Calculated properties

- diffusion of the interstitial H along the Σ5 (310)[001] symmetric tilt grain boundary in fluorite CoSi2: RPBE (remark: not checked against measurements) point-defect segregation energy from bulk CoSi2 (negative if exothermic) -0.70 eV
- diffusion of the interstitial O along the coincidence interface of Si-terminated CoSi2(111) with bcc Ta(110), matched at 5:8 surface cells, rotated by 24.7°, Ta strained by 0.5% and -1.5%: PBEsol (remark: the same calculation in r2SCAN missed its lab check; an idealized interface) point-defect segregation energy from bulk CoSi2 (negative if exothermic) -2.86 eV